Calculated properties

We ran HSE06 with spin–orbit coupling on holes in LaTe3 (space group Cmcm) and found that its Seebeck coefficient α for a doping density of 1e+18/cm³ at 600 K is 0 μV K⁻¹, its Seebeck coefficient α for a doping density of 1e+19/cm³ at 600 K is 0 μV K⁻¹ and its Seebeck coefficient α for a doping density of 1e+20/cm³ at 600 K is 0 μV K⁻¹.

When RbFe2AuBr8 (space group P-1) is calculated with r²SCAN+U+rVV10, the average electron effective mass is 19.00 m₀.

We ran r²SCAN+rVV10 on Mo3Al2C(100) (P4132) grown on TaAs2(20-1) (C2/m) (remark: the work of separation and contact potential missed their lab checks) and found that its work of separation W_sep is 2.63 J/m^2.

We ran HSE06 with spin–orbit coupling on electrons in In6Se7 (space group P21/m) and found that its largest ratio of power factor to scattering time at 600 K with a thermopower of at least 100 μV/K in magnitude is 17 ×10¹⁰ W/(m K² s).

We ran DFT (r2SCAN) on Sr2PtAl7 (space group P-4m2) and found that its ratio of bulk to shear moduli (K/G) is 2.86, its shear-wave speed c_s is 2.32 km/s, its average elastic wave velocity v_m is 2.60 km/s and its Θ_D is 280 K.

We ran GW (G0W0@r²SCAN) on CuCdAlTe3 (space group Cm) and found that its computed band gap is 1.67 eV.

We ran DFT (r2SCAN) on Sc3Ir2Au (space group P4/mmm) and found that its electric field gradient (EFG) V_zz at iridium nuclei is 4.78 ×10²¹ V/m², its EFG asymmetry parameter η at the Ir site is 0.00, its unsigned quadrupole coupling constant (QCC) of Ir is 94.3 MHz, its highest-frequency Ir NQR line is 47.1 MHz, its electric field gradient (EFG) V_zz at gold nuclei is 3.30 ×10²¹ V/m² and its EFG asymmetry parameter η at the Au site is 0.00.

We ran r²SCAN with spin–orbit coupling on LaMn3Ge2 (space group P63/mmc) and found that its La orbital magnetic moment (spin quantization axis along c) is -0.011 Bohr magnetons and its orbital moment μ_L of La for spins parallel to the a axis is -0.004 Bohr magnetons.